Computed values

Within r2SCAN+rVV10, a short-circuited WSi$_{2}$(110)/wurtzite AlN(0001)/WSi$_{2}$(110) capacitor (8 cation planes thick, tetragonal WSi2 strained to fit the film, abrupt single-domain model, polarized from bottom to top, with one N vacancy in the outermost layer at the top interface, one per 75 Å², neutral cell, planes counted from the interface that the polarization points away from) (remark: not checked against measurements; an electrode reconstructed) is found to have a defect-induced band shift relative to the Fermi level in cation plane 1 of 0.02 eV, a defect-induced band shift relative to the Fermi level in cation plane 2 of 0.01 eV, a defect-induced band shift relative to the Fermi level in cation plane 3 of 0.00 eV, a defect-induced band shift relative to the Fermi level in cation plane 4 of -0.02 eV, a defect-induced band shift relative to the Fermi level in cation plane 5 of -0.03 eV and a defect-induced band shift relative to the Fermi level in cation plane 6 of -0.05 eV.